DFT results

| Compound | Symmetry | Method | Result |
|---|---|---|---|
| NiPt | Cm | r2SCAN meta-GGA | DOS(EF) (with SOC) 0.80 per eV per atom; cohesion energy calculated with SO coupling 4.94 eV atom⁻¹ |
| Hf6Fe5Ir | Cmmm | r2SCAN meta-GGA | DOS(EF) (with SOC) 0.34 per eV per atom; cohesion energy calculated with SO coupling 5.78 eV atom⁻¹ |
| Y2IrCu | P4/mmm | r2SCAN meta-GGA | DOS(EF) (with SOC) 0.58 per eV per atom; cohesion energy calculated with SO coupling 5.18 eV atom⁻¹ |
| BaSr3Au3 | Cmcm | r2SCAN meta-GGA | DOS(EF) (with SOC) 0.69 per eV per atom |
| AgZn2Te3 | Cc | r2SCAN+rVV10 | DOS(EF) (with SOC) 0.44 per eV per atom |
| La4PTe2S | P2/m | r2SCAN+rVV10 | DOS(EF) (with SOC) 0.44 per eV per atom |
| Ta4Nb2Sn3C3 | C2/c | r2SCAN meta-GGA | DOS(EF) (with SOC) 0.36 per eV per atom |
| Ta2V | Cmcm | r2SCAN meta-GGA | DOS(EF) (with SOC) 0.52 per eV per atom; cohesion energy calculated with SO coupling 6.58 eV atom⁻¹ |